First-principles data

Compound  System  Method  Remark  Result
bimolecular oxidative-addition reaction between MoBr4(g) and CH3OH(g) producing MoH(CH3O)Br4(g)  -  ωB97M-V//ωB97X-D3(BJ)  spin-contaminated  Eckart tunnelling factor κ for the highest singlet-path TS at 100 °C 1.9; Eckart tunnelling factor κ for the highest singlet-path TS at 200 °C 1.5; Eckart tunnelling factor κ for the highest singlet-path TS at 300 °C 1.3; Eckart tunnelling factor κ for the highest singlet-path TS at 400 °C 1.2
gas-phase conversion of Hf(CH3O)4 to Hf(CH3O)3(CH3S) via protonolysis by CH3SH with release of CH3OH  -  ωB97M-V//ωB97X-D3(BJ)  -  Eckart-barrier tunneling enhancement factor at the highest saddle point at 100 °C 1; Eckart-barrier tunneling enhancement factor at the highest saddle point at 200 °C 1; Eckart-barrier tunneling enhancement factor at the highest saddle point at 300 °C 1; Eckart-barrier tunneling enhancement factor at the highest saddle point at 400 °C 1
the gas-phase protolysis Ga(C2H5)2I + HI → Ga(C2H5)I2 + C2H6  -  ωB97M-V//ωB97X-D3(BJ)  -  Eckart-barrier tunneling enhancement factor at the highest saddle point at 100 °C 1.7; Eckart-barrier tunneling enhancement factor at the highest saddle point at 200 °C 1.4; Eckart-barrier tunneling enhancement factor at the highest saddle point at 300 °C 1.3; Eckart-barrier tunneling enhancement factor at the highest saddle point at 400 °C 1.2
gas-phase ligand exchange Ir(CH2CHCHCH2)Cp + Al(CH3)3 → Ir(CH2CHCHCH2)(CH3) + Al(CH3)2Cp  -  ωB97M-V//ωB97X-D3(BJ)  -  Eckart-barrier tunneling enhancement factor at the highest saddle point at 100 °C 1; Eckart-barrier tunneling enhancement factor at the highest saddle point at 200 °C 1; Eckart-barrier tunneling enhancement factor at the highest saddle point at 300 °C 1; Eckart-barrier tunneling enhancement factor at the highest saddle point at 400 °C 1
formation of Hf(CH3O)3(HCHO) and HF from Hf(CH3O)4 and a free F atom via gas-phase abstraction  -  ωB97M-V//ωB97X-D3(BJ)  -  Eckart-barrier tunneling enhancement factor at the highest saddle point at 100 °C 1; Eckart-barrier tunneling enhancement factor at the highest saddle point at 200 °C 1; Eckart-barrier tunneling enhancement factor at the highest saddle point at 300 °C 1; Eckart-barrier tunneling enhancement factor at the highest saddle point at 400 °C 1
gas-phase ligand exchange between CoCl2 and Si2H6 to form CoHCl and SiH3SiH2Cl  -  ωB97M-V//ωB97X-D3(BJ)  -  Eckart-barrier tunneling enhancement factor at the highest saddle point at 100 °C 1; Eckart-barrier tunneling enhancement factor at the highest saddle point at 200 °C 1; Eckart-barrier tunneling enhancement factor at the highest saddle point at 300 °C 1; Eckart-barrier tunneling enhancement factor at the highest saddle point at 400 °C 1
gas-phase ligand exchange between HfHCl3 and SiH4 to form HfH2Cl2 and SiH3Cl  -  ωB97M-V//ωB97X-D3(BJ)  -  Eckart-barrier tunneling enhancement factor at the highest saddle point at 100 °C 1; Eckart-barrier tunneling enhancement factor at the highest saddle point at 200 °C 1; Eckart-barrier tunneling enhancement factor at the highest saddle point at 300 °C 1; Eckart-barrier tunneling enhancement factor at the highest saddle point at 400 °C 1
bimolecular oxidative-addition reaction between RuCl2(CO)2(g) and N2H4(g) producing Ru(NH2)2Cl2(CO)2(g)  -  ωB97M-V//ωB97X-D3(BJ)  spin-contaminated  Eckart-barrier tunneling enhancement factor at the highest saddle point at 100 °C 1.4; Eckart-barrier tunneling enhancement factor at the highest saddle point at 200 °C 1.2; Eckart-barrier tunneling enhancement factor at the highest saddle point at 300 °C 1.2; Eckart-barrier tunneling enhancement factor at the highest saddle point at 400 °C 1.1
vapor-phase protonolysis of Al(CH3CH(CH3)O)(CH3)2 with CH3CH2OH, yielding Al(CH3CH2O)(CH3)2 + CH3CH(CH3)OH  -  ωB97M-V//ωB97X-D3(BJ)  -  Eckart-barrier tunneling enhancement factor at the highest saddle point at 100 °C 1; Eckart-barrier tunneling enhancement factor at the highest saddle point at 200 °C 1; Eckart-barrier tunneling enhancement factor at the highest saddle point at 300 °C 1; Eckart-barrier tunneling enhancement factor at the highest saddle point at 400 °C 1
the gas-phase protolysis WCl6 + CH3CH2OH → W(CH3CH2O)Cl5 + HCl  -  ωB97M-V//ωB97X-D3(BJ) (ωB97X-V for some structures)  -  Eckart-barrier tunneling enhancement factor at the highest saddle point at 100 °C 1.5; Eckart-barrier tunneling enhancement factor at the highest saddle point at 200 °C 1.3; Eckart-barrier tunneling enhancement factor at the highest saddle point at 300 °C 1.2; Eckart-barrier tunneling enhancement factor at the highest saddle point at 400 °C 1.1
the gas-phase abstraction Co(acac)2 + O → Co(CH3C(O)CHC(CH2)O)(acac) + OH  acac: acetylacetonate  ωB97M-V//ωB97X-D3(BJ)  -  Eckart tunneling factor at the highest transition state (100 °C, sextet path) 4.7; Eckart tunneling factor at the highest transition state (200 °C, sextet path) 2.6; Eckart tunneling factor at the highest transition state (300 °C, sextet path) 2; Eckart tunneling factor at the highest transition state (400 °C, sextet path) 1.6
the gas-phase protolysis SiF2(OH)2 + H2O → SiF(OH)3 + HF  -  ωB97M-V//ωB97X-D3(BJ)  -  Eckart-barrier tunneling enhancement factor at the highest saddle point at 100 °C 1.2; Eckart-barrier tunneling enhancement factor at the highest saddle point at 200 °C 1.1; Eckart-barrier tunneling enhancement factor at the highest saddle point at 300 °C 1.1; Eckart-barrier tunneling enhancement factor at the highest saddle point at 400 °C 1.1
gas-phase ligand exchange between GaF3 and GeH4 to form GaHF2 and GeH3F  -  ωB97M-V//ωB97X-D3(BJ)  -  Eckart-barrier tunneling enhancement factor at the highest saddle point at 100 °C 1.1; Eckart-barrier tunneling enhancement factor at the highest saddle point at 200 °C 1; Eckart-barrier tunneling enhancement factor at the highest saddle point at 300 °C 1; Eckart-barrier tunneling enhancement factor at the highest saddle point at 400 °C 1
gas-phase conversion of Nb(CH3O)F4 to Nb(CH3O)2F3 via protonolysis by CH3OH with release of HF  -  ωB97M-V//ωB97X-D3(BJ)  -  Eckart-barrier tunneling enhancement factor at the highest saddle point at 100 °C 1; Eckart-barrier tunneling enhancement factor at the highest saddle point at 200 °C 1; Eckart-barrier tunneling enhancement factor at the highest saddle point at 300 °C 1; Eckart-barrier tunneling enhancement factor at the highest saddle point at 400 °C 1
gas-phase ligand exchange between Pt(CH3)2(CO)2 and AlH3 to form PtH(CH3)(CO)2 and AlH2(CH3)  -  ωB97M-V//ωB97X-D3(BJ)  -  Eckart-barrier tunneling enhancement factor at the highest saddle point at 100 °C 1; Eckart-barrier tunneling enhancement factor at the highest saddle point at 200 °C 1; Eckart-barrier tunneling enhancement factor at the highest saddle point at 300 °C 1; Eckart-barrier tunneling enhancement factor at the highest saddle point at 400 °C 1
the gas-phase protolysis Ta(OH)Cl4 + H2O → Ta(OH)2Cl3 + HCl  -  ωB97M-V//ωB97X-D3(BJ)  -  Eckart-barrier tunneling enhancement factor at the highest saddle point at 100 °C 1.2; Eckart-barrier tunneling enhancement factor at the highest saddle point at 200 °C 1.1; Eckart-barrier tunneling enhancement factor at the highest saddle point at 300 °C 1.1; Eckart-barrier tunneling enhancement factor at the highest saddle point at 400 °C 1.1
gas-phase conversion of In(CH3)2Cl to In(CH3)Cl2 via protonolysis by HCl with release of CH4  -  ωB97M-V//ωB97X-D3(BJ)  -  Eckart-barrier tunneling enhancement factor at the highest saddle point at 100 °C 2.2; Eckart-barrier tunneling enhancement factor at the highest saddle point at 200 °C 1.6; Eckart-barrier tunneling enhancement factor at the highest saddle point at 300 °C 1.4; Eckart-barrier tunneling enhancement factor at the highest saddle point at 400 °C 1.3
the gas-phase ligand exchange NbH2F3 + AlH3 → NbH3F2 + AlH2F  -  ωB97M-V//ωB97X-D3(BJ)  -  Eckart-barrier tunneling enhancement factor at the highest saddle point at 100 °C 1; Eckart-barrier tunneling enhancement factor at the highest saddle point at 200 °C 1; Eckart-barrier tunneling enhancement factor at the highest saddle point at 300 °C 1; Eckart-barrier tunneling enhancement factor at the highest saddle point at 400 °C 1
the gas-phase oxidative addition Cu(acac) + H2O → CuH(acac)(OH)  acac: acetylacetonate  ωB97M-V//ωB97X-D3(BJ)  -  Eckart-barrier tunneling enhancement factor at the highest saddle point at 100 °C 1.1; Eckart-barrier tunneling enhancement factor at the highest saddle point at 200 °C 1; Eckart-barrier tunneling enhancement factor at the highest saddle point at 300 °C 1; Eckart-barrier tunneling enhancement factor at the highest saddle point at 400 °C 1
gas-phase conversion of Sn(CH3O)(CH3)3 to Sn(CH3O)2(CH3)2 via protonolysis by CH3OH with release of CH4  -  ωB97M-V//ωB97X-D3(BJ)  -  Eckart-barrier tunneling enhancement factor at the highest saddle point at 100 °C 2.5; Eckart-barrier tunneling enhancement factor at the highest saddle point at 200 °C 1.7; Eckart-barrier tunneling enhancement factor at the highest saddle point at 300 °C 1.4; Eckart-barrier tunneling enhancement factor at the highest saddle point at 400 °C 1.3
gas-phase reaction MoH2Cp2 + SiF(OSiH3)3 → MoH2CpF + Si(OSiH3)3(cyclo[CHCHCHCHCH])  second reactant: a molecular model of a fluoride; surface modeled: silica  ωB97M-V//ωB97X-D3(BJ)  -  Eckart-barrier tunneling enhancement factor at the highest saddle point at 100 °C 1; Eckart-barrier tunneling enhancement factor at the highest saddle point at 200 °C 1; Eckart-barrier tunneling enhancement factor at the highest saddle point at 300 °C 1; Eckart-barrier tunneling enhancement factor at the highest saddle point at 400 °C 1
gas-phase ligand exchange TaH3Cp2 + Zn(C2H5)2 → TaH2(C2H5)Cp2 + ZnH(C2H5)  -  ωB97M-V//ωB97X-D3(BJ)  -  Eckart-barrier tunneling enhancement factor at the highest saddle point at 100 °C 1; Eckart-barrier tunneling enhancement factor at the highest saddle point at 200 °C 1; Eckart-barrier tunneling enhancement factor at the highest saddle point at 300 °C 1; Eckart-barrier tunneling enhancement factor at the highest saddle point at 400 °C 1
gas-phase conversion of Ti(OH)2Cl2 to Ti(OH)3Cl via protonolysis by H2O with release of HCl  -  ωB97M-V//ωB97X-D3(BJ)  -  Eckart-barrier tunneling enhancement factor at the highest saddle point at 100 °C 1.4; Eckart-barrier tunneling enhancement factor at the highest saddle point at 200 °C 1.2; Eckart-barrier tunneling enhancement factor at the highest saddle point at 300 °C 1.2; Eckart-barrier tunneling enhancement factor at the highest saddle point at 400 °C 1.1
the gas-phase ligand exchange Pt(CH3)2(CO)2 + SiH3N(CH3)2 → Pt(N(CH3)2)(CH3)(CO)2 + SiH3CH3  -  ωB97M-V//ωB97X-D3(BJ)  -  Eckart-barrier tunneling enhancement factor at the highest saddle point at 100 °C 1.1; Eckart-barrier tunneling enhancement factor at the highest saddle point at 200 °C 1; Eckart-barrier tunneling enhancement factor at the highest saddle point at 300 °C 1; Eckart-barrier tunneling enhancement factor at the highest saddle point at 400 °C 1